DFT results

| Crystal | Space group | Case | Theory | Remark | Result | lab value |
|---|---|---|---|---|---|---|
| OsSe4 | No. 12 | - | DFT (PBEsol) | - | density of states within about 0.2 eV of the Fermi level 0.342 states/eV per atom | - |
| SrGaTaO5 | No. 15 | - | MACE-MPA-0 (machine-learned potential) | - | volume 14 Å³ per atom | - |
| ordered In0.6Ga0.4As | No. 5 | - | SevenNet-l3i5 (machine-learned potential) | - | elastic Debye temperature 242.3 K | - |
| GaB2P3 | Imm2 | - | PET-MAD-S 1.6 (machine-learned potential) | - | shear modulus (Hill average) 101.7 GPa; Young's modulus (Hill average) 242.3 GPa; Poisson's ratio (Hill average) 0.191; Vickers hardness (empirical estimate) 15.36 GPa; longitudinal speed of sound in a polycrystal 8.575 km/s; transverse speed of sound in a polycrystal 5.298 km/s | - |
| TaMoCo3Ni3 | Amm2 | - | PET-OMat-S (machine-learned potential) | - | shear modulus (Hill average) 105.6 GPa; Young's modulus (Hill average) 274.5 GPa; Poisson's ratio (Hill average) 0.300; longitudinal speed of sound in a polycrystal 5.787 km/s; transverse speed of sound in a polycrystal 3.096 km/s; elastic Debye temperature 451.4 K | - |
| pyrite-type PtP2 | No. 205 | - | r2SCAN meta-GGA | - | shear modulus (Hill average) 133.4 GPa; Young's modulus (Hill average) 325.2 GPa; elastic constant C11 437.9 GPa; elastic constant C12 70.04 GPa; elastic constant C44 107.4 GPa | - |
| Zr3Pd2Ni2Bi2As2 | No. 6 | on the lattice of Zr3Pd2Ni2Bi2Sb2 | TASK | doubtful: a control may not isolate what it is meant to, or may not be quite as described | density of states within about 0.4 eV of the Fermi level 0.406 states/eV per atom | - |
| Ti5Co4Ag | No. 123 | +1.5% uniaxial strain along [110], other dimensions held | DFT (PBEsol) | doubtful | magnetic moment 0.3 μB per atom | - |
| SrScS2 | No. 166 | on the lattice of CaScS2 | HSE12s | - | calculated band gap 0.0 eV | - |
| chalcopyrite MgSiP2 | I-42d | -4.5% uniaxial strain along [110] | GW (G0W0 from r²SCAN) | - | calculated smallest direct gap 2.308 eV | unstrained MgSiP2 (chalcopyrite, I-42d): band gap 2.03 eV |
| CuSbN2 | No. 122 | - | vdW-DF2 | - | bulk modulus 100 GPa | - |
| SbInO3 | No. 8 | - | DFT-LDA | - | electron effective mass 0.43 electron masses | - |
| GdGa2 | No. 191 | +1% uniaxial strain along [1-100] | DFT (PBEsol) | - | calculated band gap 0.0 eV | - |
| PdCoSn | No. 129 | - | MACE-MPA-0 (machine-learned potential) | without LO-TO splitting | highest zone-center phonon 212 cm⁻¹ | - |
| Rb2Li2HfTe4 | No. 12 | - | PET-OMat-S (machine-learned potential) | without LO-TO splitting | highest zone-center phonon 353 cm⁻¹ | - |
| WIrNi4 | No. 216 | -1.5% biaxial strain in the (001) plane, other dimensions held | r2SCAN meta-GGA | - | mean distance to the nearest neighbour 2.409 Å; shortest distance from Ni to its first shell of neighbours 2.277 Å; longest distance from Ni to its first shell of neighbours 2.295 Å | - |
| Li2NiPbO4 | No. 10 | - | HSE06 hybrid DFT | - | formation energy -1.4 eV per atom | - |
| KAg2PCl6 | R3 | +2% biaxial strain in the (0001) plane | DFT (PBEsol) | - | electron effective mass 1.21 electron masses | - |
| CdCuO2 | No. 122 | - | MACE-MPA-0 (machine-learned potential) | - | volume 14 Å³ per atom | - |
| CeAuGe | P63mc | -1.6% biaxial strain in the (11-20) plane | r2SCAN meta-GGA | doubtful: the average over energy may be far from the value at the Fermi level itself, and can even change the other way | density of states within about 0.2 eV of the Fermi level 2.602 states/eV per atom | - |
| Ca2FePbO6 | I4/m | - | CHGNet 0.3.0 (machine-learned potential) | not the ground state | lowest optical phonon at the zone centre (negative if imaginary) -160.3 cm⁻¹ | - |
| K5AgO2Po | No. 123 | - | HSE06 hybrid DFT | - | volume 31 Å³ per atom | - |
| CoRu2Pd3 | R32 | - | SevenNet-0 (machine-learned potential) | - | lowest optical phonon at the zone centre (negative if imaginary) -96.18 cm⁻¹ | - |
| VAu3 | No. 221 | on the lattice of VRh3 | HSE06 hybrid DFT | - | density of states within about 0.2 eV of the Fermi level 0.341 states/eV per atom; spin polarisation near the Fermi level 50.31 %; shear modulus (Hill average) 121.4 GPa; Young's modulus (Hill average) 335.9 GPa; elastic constant C11 571.4 GPa; elastic constant C12 437.9 GPa | - |